Computed values

r2SCAN gives PbScO<sub>2</sub>F (P4mm) a formation energy of -2.9 eV/atom.

r2SCAN gives La<sub>2</sub>CuTiO<sub>6</sub> (P2<sub>1</sub>/c) a formation energy of -3.1 eV/atom.

r2SCAN gives CaMgAg<sub>6</sub> (Pmm2) a formation energy of -0.1 eV/atom.

r2SCAN gives Mg<sub>4</sub>In (Imma) a formation energy of 0.0 eV/atom.

r2SCAN gives ordered YNbGe<sub>0.5</sub>Si<sub>0.5</sub> (P4mm) a formation energy of -0.7 eV/atom.

r2SCAN predicts that Sc<sub>5</sub>Au<sub>2</sub> (Ibam) has a formation energy of -0.5 eV/atom.

r2SCAN gives Ti5Mo3 (Pmm2) a formation energy of 0.0 eV/atom.

r2SCAN predicts that La<sub>2</sub>Mg<sub>3</sub>Ag<sub>2</sub> (C2/m) has a formation energy of -0.2 eV/atom.

r²SCAN+rVV10 gives C10H16ClN (P21) a formation energy of -0.2 eV/atom.

r²SCAN+rVV10 gives AgSbH<sub>2</sub>Cl<sub>8</sub> (C2/m) a formation energy of -0.8 eV/atom.

r²SCAN+rVV10 predicts that LiSnI<sub>4</sub> (C2/m) has a formation energy of -0.7 eV/atom.

r2SCAN gives Mg<sub>2</sub>AlSn (P2<sub>1</sub>/m) a formation energy of 0.0 eV/atom.

Experimentally, Mg2Pb (Fm-3m) has a formation enthalpy of -52.72 kJ/mol, or -0.1821 eV/atom. r2SCAN predicts that Mg2Pb (Pnma) has a formation energy of -0.1 eV/atom.

r2SCAN predicts that BaNiP (P2<sub>1</sub>/c) has a formation energy of -1.0 eV/atom.

r2SCAN gives LaB4 (P4/mbm) a formation energy of -0.6 eV/atom.

r2SCAN predicts that LaInF<sub>6</sub> (Fm-3m) has a formation energy of -3.6 eV/atom.